{"compound": "ordered TiS1.75Te0.25", "space_group": "#160", "method": "PBEsol", "average volume per atom [Å³ per atom]": 19.4}
{"compound": "ordered Ba0.75Ca0.25", "space_group": "#194", "method": "r2SCAN", "ΔH_f [eV/atom]": 0.04}
{"compound": "NbNi9Al2", "space_group": "#123", "system": "+0.75% strain applied along the [100] axis", "method": "PBEsol", "cell length c [Å]": 10.52, "ρ [g/cm^3]": 8.318, "average nearest-neighbor distance [Å]": 2.486, "shortest Nb–neighbor distance in the first coordination shell [Å]": 2.531, "longest Nb bond length in the first coordination shell [Å]": 2.544, "mean lateral strain ε_lat [%]": -0.265}
{"compound": "HfTi4CN4", "space_group": "#44", "system": "cell parameters taken from HfZr4CN4", "method": "optB88-vdW", "density of states N(E) averaged over approximately E_F ± 0.2 eV [states/eV per atom]": 0.454}
{"compound": "Ru2NiAgAl4", "space_group": "R-3m", "method": "SevenNet-0 (machine-learned potential)", "Voigt–Reuss–Hill shear modulus [GPa]": 36.46, "isotropic Young's modulus in the Voigt–Reuss–Hill (VRH) scheme [GPa]": 101.5, "c11 [GPa]": 226.3, "c12 [GPa]": 155.0, "c13 [GPa]": 120.4, "c33 [GPa]": 182.6}
{"compound": "layered lithium niobite", "system": "biaxial ε_∥ = +2%, (0001) plane", "method": "PBEsol", "remark": "without LO-TO splitting", "highest optical phonon frequency at Γ [cm^-1]": 678}
{"compound": "Cd2ZnTe3", "space_group": "#36", "system": "biaxially strained by +2% in the (010) plane, cell otherwise fixed", "method": "PBE0@PBE", "calculated E_gap [eV]": 2.08}
{"compound": "CsRbPt3S4", "space_group": "#63", "method": "LAK", "remark": "doubtful: it includes the strain energy of another functional's geometry", "energy relative to the Fmm2 ordering [meV atom⁻¹]": 0.247}
{"compound": "AlB2-type HfB2", "space_group": "P6/mmm", "system": "+3% uniaxial strain along [0001], other dimensions held", "method": "PBE", "calculated E_gap [eV]": 0.00, "expt.": "unstrained HfB2 (P6/mmm): band gap = 0 eV (a metal, no gap)"}
{"compound": "Fe4Co3", "space_group": "#166", "method": "MACE-MPA-0 (machine-learned potential)", "remark": "without LO-TO splitting", "highest optical phonon frequency at Γ [cm^-1]": 211}
{"compound": "CoPdGeSi", "space_group": "#31", "method": "LDA", "ΔH_f [eV/atom]": -0.49}
{"compound": "ZrTaTi2Si4", "space_group": "#69", "method": "PBE", "density of states N(E) averaged over approximately E_F ± 0.4 eV [states/eV per atom]": 0.555}
{"compound": "ScInAl2O6", "space_group": "R3", "method": "MACE-MPA-0 (machine-learned potential)", "Voigt–Reuss–Hill shear modulus [GPa]": 91.13, "isotropic Young's modulus in the Voigt–Reuss–Hill (VRH) scheme [GPa]": 235.7, "c11 [GPa]": 340.4, "c12 [GPa]": 150.8, "c13 [GPa]": 112.6, "c33 [GPa]": 287.3}
{"compound": "rock-salt TiN", "space_group": "Fm-3m", "system": "+2.25% biaxial strain in the (001) plane", "method": "PET-OMAD-S (machine-learned potential)", "min. optical phonon freq. at Γ (imag. as negative) [cm^-1]": 471.6}
{"compound": "LiV2O4", "space_group": "#10", "method": "PBE", "ρ [g/cm^3]": 3.965, "average nearest-neighbor distance [Å]": 1.995, "unit cell dimension a [Å]": 4.989, "cell parameter along the b axis [Å]": 2.900, "cell length c [Å]": 5.288, "β (conventional cell) [°]": 108.9}
{"compound": "AuPd4", "space_group": "#166", "method": "PET-OMAD-S (machine-learned potential)", "remark": "without LO-TO splitting", "highest optical phonon frequency at Γ [cm^-1]": 220}
{"compound": "In5Ga3Se8", "space_group": "P3m1", "method": "PET-OMAD-S+D3(BJ) (machine-learned potential)", "ΔH_f [eV/atom]": -0.44}
{"compound": "KMgNiO6I", "space_group": "#149", "system": "biaxially strained by +3.6% in the (0001) plane, cell otherwise fixed", "method": "mBJ", "remark": "doubtful", "direction-averaged hole mass m_h (harmonic mean) [m0]": 5.210}
{"compound": "BaB2ZrO6", "space_group": "#148", "method": "r2SCAN", "calculated minimum vertical band gap [eV]": 4.976}
{"compound": "Zn6WO8", "space_group": "Fm-3m", "system": "at 8 GPa", "method": "HSE03", "calculated E_gap [eV]": 0.00}
{"compound": "Al4P3N", "space_group": "#38", "method": "GFN1-xTB (tight binding)", "remark": "without LO-TO splitting", "highest optical phonon frequency at Γ [cm^-1]": 434}
{"compound": "Fe2Ni", "space_group": "#164", "system": "biaxial ε_∥ = +1%, (0001) plane", "method": "PBE", "out-of-plane strain ε_⊥ for the (0001) orientation [%]": -0.573}
{"compound": "MnCoPtNi", "space_group": "Imma", "system": "-2% biaxial strain in the (001) plane", "method": "PBEsol", "average volume per atom [Å³ per atom]": 11.8}
{"compound": "bcc scandium", "method": "PBE", "unit cell dimension a [Å]": 3.674, "ρ [g/cm^3]": 3.010, "average nearest-neighbor distance [Å]": 3.182, "expt.": "a = 3.752 Å (β, bcc, 1623 K); Sc (hexagonal, P63/mmc): density = 2.99 g/cm³ (298 K)"}